Crystal  Theory  Remark  Between-site standard deviation of EOH − E_hydride (charge state -1, OH adjacent to two trapped electrons) [eV]
a-In-Ga-Zn-O (In:Ga:Zn = 2:2:1) containing an H_i defect  hybrid DFT (HSE06)  a learned potential made the glass; not checked against measurements; some of its traps are shallow in r2SCAN, and may ionise in a larger cell  0.38
H interstitial in amorphous In-Ga-O (In:Ga = 3:1)  HISS  a learned potential made the glass; not checked against measurements; some of its traps are shallow in r2SCAN, and may ionise in a larger cell  0.75
a-In-Ga-Zn-O (In:Ga:Zn = 1:3:2) containing an H_i defect  HISS  a learned potential made the glass; not checked against measurements; some of its traps are shallow in r2SCAN, and may ionise in a larger cell  0.43
interstitial H in amorphous In-Ga-Zn oxide (In:Ga:Zn = 1:4:1)  DD-PBE0  a learned potential made the glass; not checked against measurements; some of its traps are shallow in r2SCAN, and may ionise in a larger cell  0.54
a-In-Ga-Zn-O (In:Ga:Zn = 2:3:1) containing an H_i defect  DFT (r2SCAN)  a learned potential made the glass; not checked against measurements; some of its traps are shallow in r2SCAN, and may ionise in a larger cell  0.35
interstitial H in amorphous In-Ga oxide (In:Ga = 1:1)  hybrid DFT (HSE06)  a learned potential made the glass; not checked against measurements; some of its traps are shallow in r2SCAN, and may ionise in a larger cell  0.35
H interstitial in amorphous In-Zn-O (In:Zn = 1:3)  DD-PBE0  a learned potential made the glass; not checked against measurements; some of its traps are shallow in r2SCAN, and may ionise in a larger cell  0.45
interstitial hydrogen in amorphous InGaZnO4 quenched at 270 K/ps  HSE06 (relaxed in HSE06)  a learned potential made the glass; not checked against measurements; some of its traps are shallow in r2SCAN, and may ionise in a larger cell  0.41